Computed values

Hf2Ti4Sn3C3 (space group C2/c) by r²SCAN → NN Ti–C separation 2.15 Å, NN Hf–C separation 2.23 Å, NN Ti–Sn separation 2.98 Å